TmP5 (space group P21/m) by r2SCAN+rVV10 → formation energy from the elements -0.65 eV/atom
GdHfB4 (space group P6/mmm) by r²SCAN → formation energy from the elements -0.82 eV/atom
ScV6Ge6 (space group No. 191) by r²SCAN → formation energy from the elements -0.47 eV/atom
Hg12Sn (space group No. 204) by r2SCAN+rVV10 → formation energy from the elements 0.03 eV/atom
Ta2Nb5Co6 (space group R-3m) by r²SCAN → formation energy from the elements -0.10 eV/atom
Hg2Sn3S8 (space group No. 12) by HSE06+D3 → formation energy from the elements -0.41 eV/atom
Ga16Al16As31N (space group Fmm2) by r2SCANh → formation energy from the elements -0.56 eV/atom
Hf4VN4 (space group No. 87) by r²SCAN → formation energy from the elements -1.62 eV/atom
MnNb4S8 (space group P63/mmc) by r²SCAN → formation energy from the elements -1.31 eV/atom
tetragonal strontium tungstate by r2SCAN+rVV10 → formation energy from the elements -2.92 eV/atom [observed: formation enthalpy = -1635 kJ/mol (298 K)]
Zn7FeTa8O28 (space group No. 1) by r²SCAN → formation energy from the elements -2.57 eV/atom
MgWF6 (space group No. 148) by r2SCAN+U → formation energy from the elements -3.14 eV/atom
V2Sb (space group No. 129) by r²SCAN → formation energy from the elements -0.08 eV/atom
Heusler LuCu2In (space group Fm-3m) by r²SCAN → formation energy from the elements -0.34 eV/atom
BaCa3Pb2O8 (space group No. 6) by r²SCAN → formation energy from the elements -2.29 eV/atom
BaLaGaO4 (space group No. 19) by r2SCAN+rVV10 → formation energy from the elements -3.05 eV/atom
MgIr2P2 (space group No. 154) by r²SCAN → formation energy from the elements -0.58 eV/atom
Ag2MgGeTe4 (space group No. 121) by r²SCAN → formation energy from the elements -0.32 eV/atom
BaPb(BO3)2 (space group No. 148) by r²SCAN → formation energy from the elements -2.32 eV/atom
Al7Ti8NbN16 (space group No. 2) by r²SCAN → formation energy from the elements -1.56 eV/atom
Ba4Ta2O9 (space group P321) by HSE06 → formation energy from the elements -3.08 eV/atom
Ca5Sb2Te2 (space group No. 64) by r2SCAN+rVV10 → formation energy from the elements -1.52 eV/atom
NaY18Cu5Si6S42 (space group No. 146) by r2SCANh → formation energy from the elements -1.82 eV/atom
Cu8FeGa7O16 (space group No. 1) by r²SCAN → formation energy from the elements -1.32 eV/atom
NiIn2O4 (space group No. 74) by HSE06 → formation energy from the elements -1.55 eV/atom
V2Rh5Si (space group No. 123) by r²SCAN → formation energy from the elements -0.51 eV/atom
Ti7Bi (space group No. 65) by r2SCAN+rVV10 → formation energy from the elements -0.05 eV/atom
Ti2VIn (space group No. 63) by r2SCAN+rVV10 → formation energy from the elements -0.17 eV/atom
Li24RuNb7O32 (space group No. 160) by PBE0 → formation energy from the elements -2.42 eV/atom
K3V3O8 (space group No. 164) by r2SCAN+U → formation energy from the elements -2.45 eV/atom
Y4Pt3Zn (space group Pmm2) by r²SCAN → formation energy from the elements -1.12 eV/atom
ZrSe2S (space group No. 11) by r2SCAN+rVV10 → formation energy from the elements -1.33 eV/atom